HfTa2Nb3N6 in Pm, neutral Nb vacancy (V_Nb) (site 1 of 3), 24-site supercell, all Δμ = 0 relative to the elemental phases by r²SCAN → formation energy E_f 1.66 eV
α-silicon nitride, neutral N vacancy (V_N) (site 2 of 4), silicon-rich, 28 atoms/cell by GGA-PBE (remark: doubtful: it includes the strain energy of another functional's geometry) → formation energy E_f 3.55 eV
gamma-gallium selenide in R3m, neutral Ga vacancy (V_Ga) (site 2 of 2), selenium-rich, 28 atoms/cell by PBE+D3(BJ) → formation energy E_f 1.83 eV
monoclinic hafnia, neutral O vacancy (V_O) (4-fold site), hafnium-rich, 24 atoms/cell by PET-OMat-S+D3(BJ) (machine-learned potential) → formation energy E_f 1.11 eV
CaScPt4 in F-43m, neutral Ca-on-Sc antisite, 24-atom cell, from the pure elements by MACE-MPA-0 (machine-learned potential) → formation energy E_f -0.27 eV
Ge2SiC in P3m1, neutral Ge vacancy (V_Ge) (next to 1 C), 32-site supercell, all Δμ = 0 relative to the elemental phases by PET-OMAD-S (machine-learned potential) → formation energy E_f 0.11 eV
Sb2STe2, neutral S vacancy (V_S) in a sheet, 35-site supercell, all Δμ = 0 relative to the elemental phases by GGA-PBEsol → formation energy E_f 1.35 eV
thortveitite-type yttrium pyrosilicate, neutral Y vacancy (V_Y), 33-site supercell, all Δμ = 0 relative to the elemental phases by SevenNet-l3i5+D3(BJ) (machine-learned potential) → formation energy E_f 14.84 eV